Simulation summary

When dissociative electron attachment to gas-phase Ge(GeH$_{3}$)Cl$_{3}$ forming GeH$_{3}$⁻ and GeCl$_{3}$ is calculated with PBE0-D3(BJ)//ωB97X-D3(BJ) (remark: not checked against measurements), the thermodynamic threshold energy at 0 K is 1.25 eV.
When dissociative electron attachment to gas-phase ZnH(SiH$_{3}$) producing ZnH⁻ and SiH$_{3}$ is calculated with PBE0-D3(BJ)//ωB97X-D3(BJ) (remark: not checked against measurements), the thermodynamic threshold energy at 0 K is 2.08 eV.
When the gas-phase dissociative electron attachment e⁻ + TiCpF3 → TiCpF2⁻ + F is calculated with PBE0-D3(BJ)//ωB97X-D3(BJ) (remark: not checked against measurements; a ground state's spin is unsure), the thermodynamic threshold energy at 0 K is 4.61 eV.
When the gas-phase dissociative ionization e⁻ + SiH3(SiMe3) → SiH3 + SiMe3⁺ + 2 e⁻ is calculated with CCSD(T)//ωB97X-D3(BJ) (remark: not checked against measurements), the thermodynamic threshold energy at 0 K is 9.60 eV.